{"compound": "the gas-phase protolysis Sn(CH3)4 + PH3 → Sn(CH3)3(PH2) + CH4", "method": "r2SCAN-D4//ωB97X-D3(BJ)", "remark": "the same calculation in ωB97M-V missed its lab check on activation energies", "H(TS) − H(separated reactants) at 298 K on the singlet (S = 0) surface [kJ/mol]": 203.2}
{"compound": "the gas-phase ligand exchange TaHCl4 + SiH4 → TaH2Cl3 + SiH3Cl", "method": "ωB97M-V//ωB97X-D3(BJ)", "remark": "not checked against measurements", "H(TS) − H(separated reactants) at 298 K on the singlet (S = 0) surface [kJ/mol]": 85.0}
{"compound": "gas-phase ligand exchange RhCl3 + Si(CH3)3(N(CH3)2) → Rh(N(CH3)2)Cl2 + SiCl(CH3)3", "method": "r2SCAN-D4//ωB97X-D3(BJ)", "remark": "not checked against measurements; a ground state's spin is unsure", "H(TS) − H(separated reactants) at 298 K on the singlet (S = 0) surface [kJ/mol]": -102.5}
{"compound": "the gas-phase protolysis TaH2Cp2Cl + HCl → TaHCp2Cl2 + H2", "method": "PBE0-D3(BJ)//ωB97X-D3(BJ)", "remark": "the same calculation in ωB97M-V missed its lab check on activation energies", "H(TS) − H(separated reactants) at 298 K on the singlet (S = 0) surface [kJ/mol]": 53.5}
{"compound": "the gas-phase reaction MoCp2 + cyclo[NHSiH2NHSiH2] → MoH(cyclo[NSiH2NHSiH2])Cp2", "system": "second reactant: a molecular model of a silazane ring of two Si; surface modeled: silicon nitride", "method": "r2SCAN-D4//ωB97X-D3(BJ)", "remark": "not checked against measurements; a structure keeps a stray imaginary mode", "H(TS) − H(separated reactants) at 298 K on the singlet (S = 0) surface [kJ/mol]": 21.4}
{"compound": "gas-phase reaction of ReCl5 with HN(CH3)2 to form Re(N(CH3)2)Cl4 by proton transfer and HCl elimination", "method": "r2SCAN-D4//ωB97X-D3(BJ)", "remark": "the same calculation in ωB97M-V missed its lab check on activation energies; strong spin-orbit coupling is left out", "activation enthalpy at 298 K relative to the separated reactants on the triplet surface [kJ/mol]": -5.2}
{"compound": "gas-phase OA reaction Rh(C2H4)2(acac) + PH3 ⟶ RhH(C2H4)2(acac)(PH2)", "system": "acac: acetylacetonate", "method": "r2SCAN-D4//ωB97X-D3(BJ)", "remark": "the same calculation in ωB97M-V missed its lab check on activation energies", "H(TS) − H(separated reactants) at 298 K on the singlet (S = 0) surface [kJ/mol]": 33.7}
{"compound": "the gas-phase abstraction Rh(cod)Cp + F → Rh(cyclo[CH2CH2CHCHCH2CHCHCH])Cp + HF", "system": "cod: 1,5-cyclooctadiene", "method": "PW6B95-D3(BJ)//ωB97X-D3(BJ)", "remark": "the same calculation in ωB97M-V missed its lab check on activation energies", "activation enthalpy ΔH‡ at 298 K for the doublet pathway from isolated reactants [kJ/mol]": -142.9}